According to ωB97X-D3(BJ), gaseous MoCp(OMe)2⁻ (triplet, anion of: (cyclopentadienyl)dimethoxomolybdenum) has a O-Mo-O angle of 88 degrees.